We ran HSE on Bi2GeO5 [Pnma] and found that its theoretical E_gap is 3.6 eV. As measured, Bi2GeO5 (orthorhombic, Cmc21) has an optical gap of 3.35 eV (powder, nanostructure, from absorption edge near 370 nm, nanosheet microflowers, UV-vis diffuse reflectance).

We ran r²SCAN on CrVO4-type indium phosphate [Cmcm, #63] and found that its In-site Vzz is 15.8 ×10²¹ V/m², its asymmetry parameter of the electric field gradient at In is 0.30, its absolute value of eQV_zz/h at the indium nucleus is 294 MHz, its position of the highest-frequency peak in the indium NQR spectrum is 48.7 MHz, its P-site Vzz is -2.61 ×10²¹ V/m² and its asymmetry parameter of the electric field gradient at P is 0.62.

We ran r2SCAN+rVV10 on C9H11NO6S [P-1, #2] and found that its electron m* (∥ a) is 5.8 m₀.

We ran r²SCAN on MgRuZn3 [P2/m, #10] and found that its Ru 4d orbital occupancy per atom is 8.1, its barycentre of the filled part of the Ru 4d band referenced to the Fermi energy is -2.07 eV, its Zn 3d orbital occupancy per atom is 10 and its barycentre of the filled part of the Zn 3d band referenced to the Fermi energy is -7.62 eV.

We ran r²SCAN on HfTiSbAs [P6_3mc, #186] and found that its spectral reflectance R(λ) at 450 nm is 48 %, its spectral reflectance R(λ) at 550 nm is 46 %, its spectral reflectance R(λ) at 633 nm is 47 % and its spectral reflectance R(λ) at 650 nm is 47 %.

When LiCdNbO4 [Cmcm, #63] is calculated with r2SCAN shifted to the HSE06 gap, the direct absorption edge (α = 1 μm⁻¹) is 5.47 eV, the theoretical absorption onset relative to the band gap is 0.43 eV, the direct absorption edge (α = 10 μm⁻¹) is 6.29 eV, the coefficient of direct absorption for 589 nm light is 0.00 per μm and the ideal solar conversion efficiency of a 0.5 micron thick PV cell without phonon-assisted absorption is 0.0 %.

When CuMg3O4 [Pm-3m, #221] is calculated with HSE, the theoretical direct band gap is 1.57 eV.

We ran r²SCAN on Ba7Ti2Nb4O21 [R-3m, #166] and found that its closest Nb–O contact distance is 1.84 angstrom, its closest Ti–O contact distance is 1.85 angstrom and its closest Ba–O contact distance is 2.69 angstrom.

When Ca3Pd12Bi [P4/mmm, #123] is calculated with r²SCAN, the Bi-site Vzz is -6.18 ×10²¹ V/m², the asymmetry parameter of the electric field gradient at Bi is 0.00, the absolute value of eQV_zz/h at the bismuth nucleus is 63.0 MHz and the position of the highest-frequency peak in the bismuth NQR spectrum is 10.5 MHz.

We ran r²SCAN on Cu2MgSe2 [R-3m] and found that its average Bader volume of Cu is 13.6 Å3, its average Bader volume of Mg is 6.0 Å3 and its average Bader volume of Se is 28.4 Å3.

When RbHf2Br9 [P2/c, #13] is calculated with r2SCAN+rVV10, the Rb-site Vzz is 0.82 ×10²¹ V/m², the asymmetry parameter of the electric field gradient at Rb is 0.28, the absolute value of eQV_zz/h at the rubidium nucleus is 2.66 MHz, the position of the highest-frequency peak in the rubidium NQR spectrum is 1.35 MHz, the Hf-site Vzz is 4.16 ×10²¹ V/m² and the asymmetry parameter of the electric field gradient at Hf is 0.57.

When MgSiAsP [Cc, #9] is calculated with r²SCAN, the shear modulus G is 34.8 GPa, the elastic modulus is 90.0 GPa, the Poisson's ratio σ is 0.29, the crystal density is 2.98 g/cm3, the bulk modulus under hydrostatic loading is 71.3 GPa and the elastic anisotropy index Aᵁ is 1.2.

We ran r²SCAN on SrFeOS [P2_1/m, #11] and found that its E_hull is 220 meV/atom, its cohesive energy Ec is 4.79 eV atom⁻¹ and its crystal density is 4.44 g/cm3.

When Zr2IrZn6 [P-3m1, #164] is calculated with r²SCAN, the (ρλ)_max (worst transport axis) is 32.0 ×10⁻¹⁶ Ω m².

We ran r2SCAN+U on NiScF5 [C2/c, #15] and found that its shear modulus G is 44.1 GPa, its elastic modulus is 117 GPa, its Poisson's ratio σ is 0.32, its crystal density is 3.69 g/cm3, its bulk modulus under hydrostatic loading is 108 GPa and its elastic anisotropy index Aᵁ is 2.6.

When the 151Eu Mössbauer spectrum of EuPdSb [Pnma] is calculated with r²SCAN, the isomeric shift of Eu referred to EuF3 is -8.6 mm/s, the signed quadrupole coupling constant (QCC) of Eu is -2.51 mm/s, the Eu-site Vzz is -2.00 ×10²¹ V/m² and the asymmetry parameter of the electric field gradient at Eu is 0.91.

We ran r2SCAN+rVV10 on Cs2AuHI6 [I4/mmm, #139] and found that its hole effective mass in the ab plane is 1.3 m₀ and its hole effective mass along the c axis is 1.2 m₀.

We ran r2SCAN+rVV10 on C16H12Ag2N8 [P-1, #2] and found that its pressure coefficient of the band gap dE_g/dP is -124 meV/GPa, its theoretical change in band gap per unit volumetric strain is 1.58 eV, its theoretical direct band gap deformation potential ∂Eg,dir/∂ln V is 1.58 eV and its bulk modulus under hydrostatic loading is 12.7 GPa.

When Rb2SrNp2O7 [I4/mmm] is calculated with r2SCAN shifted to the HSE06 gap, the theoretical absorption onset relative to the band gap is 0.69 eV, the direct absorption edge (α = 10 μm⁻¹) is 3.74 eV, the coefficient of direct absorption for 589 nm light is 0.00 per μm and the ideal solar conversion efficiency of a 0.5 micron thick PV cell without phonon-assisted absorption is 2.3 %.

We ran r²SCAN on Pt4Si [I4/m] and found that its average net Bader charge per Pt atom is -0.42 e and its average net Bader charge per Si atom is 1.69 e.

We ran r²SCAN on In12Ga4Rh2O15 [Pmn21] and found that its E_hull is 0.0 meV/atom, its cohesive energy Ec is 4.41 eV atom⁻¹ and its crystal density is 7.06 g/cm3.

When Ba4Ag2Au [C2/m] is calculated with r²SCAN, the average net Bader charge per Ba atom is 0.95 e, the average net Bader charge per Ag atom is -1.10 e and the average net Bader charge per Au atom is -1.60 e.

We ran r²SCAN on Sr3Mg [P4/mmm, #123] and found that its average Bader volume of Sr is 42.1 Å3 and its average Bader volume of Mg is 61.5 Å3.

When C17H13F4NOS [P-1] is calculated with HSE, the theoretical direct band gap is 3.89 eV and the theoretical SOC-corrected band gap is 3.83 eV.